Calculated properties

With r2SCAN+rVV10, we obtain for Cd4CuNi3Zn4 in Amm2 a shear modulus of 47 GPa and a Young's modulus of 124 GPa. Calculations on AsCoV in Pnma with DFT (r2SCAN) yield a shear modulus of 107 GPa and a Young's modulus of 266 GPa. With DFT (r2SCAN), we obtain for CrGa3N2Nb6 in R32 a shear modulus of 118 GPa and a Young's modulus of 297 GPa. Calculations on Sn2Sr in R-3m with DFT (PBEsol) yield a shear modulus of 22 GPa and a Young's modulus of 56 GPa. Calculations on scheelite O4ScV with DFT (r2SCAN) yield a shear modulus of 53 GPa and a Young's modulus of 144 GPa. Calculations on ilmenite-type TiSnO3 in R-3 with r2SCAN+rVV10 yield a shear modulus of 30 GPa and a Young's modulus of 73 GPa. With r2SCAN+U, we obtain for O54Ti11V13 in P-1 a shear modulus of 13 GPa and a Young's modulus of 29 GPa. With DFT (r2SCAN), we obtain for Mg2O8Sn3 in P6_3mc a shear modulus of 63 GPa and a Young's modulus of 163 GPa. With DFT (r2SCAN), we obtain for orthorhombic FeTe2 a shear modulus of 80 GPa and a Young's modulus of 188 GPa. With DFT (PBEsol), we obtain for CoBe3O in P-4m2 a shear modulus of 126 GPa and a Young's modulus of 307 GPa. Calculations on AlGe2InLi2 in P-4m2 with DFT (r2SCAN) yield a shear modulus of 48.9 GPa and a Young's modulus of 114 GPa. With r2SCAN+U, we obtain for CrFe2LuO6 in P1 a shear modulus of 93 GPa and a Young's modulus of 243 GPa.